With PBEsol on HSE06 geometries, we obtain for Re on Hf's site in monoclinic HfO2 [P21/c] (charge +2, spin 1/2, about C1 symmetry, nucleus: O with 1 Re at 1.89 Å and 2 Hf at 2.20 to 2.26 Å, 1.89 Å from the atom with the most spin) a ¹⁷O A_iso of -1.16 MHz, an anisotropic ¹⁷O hyperfine coupling constant b (A∥ = a + 2b) of -9.54 MHz, a ¹⁷O quadrupole coupling constant of -3.86 MHz and a N↑ − N↓ in the atom's Voronoi cell of 0.056 electrons.